First-principles data

Co2PdCu3Sn2 (Fmmm) | HISS (remark: doubtful: it includes the strain energy of another functional's geometry) | E_mix (ref. Co3Cu3Sn2 and Pd3Cu3Sn2, both Pmmm) -19.23 meV per atom